Calculated properties

When TaO2Cl (No. 63) is calculated with r²SCAN, the electronic dielectric permittivity εel (r2SCAN meta-GGA) is 4.17.
When KNaFeO(PO4) (Pbcm) is calculated with r²SCAN, the maximum atomic magnetic moment μ_max is 3.53 μ_B, the volume magnetization μ0M is 0.00 T and the energetic preference for ferromagnetism over the lowest-lying alternative ordering is -336 meV per magnetic atom.
When NbHf2N2 (No. 139) is calculated with GGA-PBE, the magnetic moment per atom is 0.0 μB per atom.
We ran r²SCAN+rVV10 on PbGe10Te6 (No. 166) and found that its heat of formation is 0.0 eV per atom.
We ran r²SCAN on Ni2Ta5Ge3 (No. 11) and found that its volume is 15 A^3/atom.
We ran r²SCAN on FeNaS2 (No. 92) and found that its theoretical density is 2.64 g/cm^3, its E_compound − E_competing phases is 12 meV per atom and its cohesive energy of the solid is 3.81 eV per atom.
We ran r²SCAN on MnBaH3 (No. 221) (remark: the magnetic order is undecided) and found that its maximum atomic magnetic moment μ_max is 3.46 μ_B, its volume magnetization μ0M is 0.73 T, its abs(P(EF)) is 95 % and its energetic preference for ferromagnetism over the lowest-lying alternative ordering is 1 meV per magnetic atom.
We ran G₀W₀@r²SCAN, before the exciton on InZn2LiSe4 (No. 111) and found that its calculated G0W0 band gap without excitonic effects is 2.59 eV.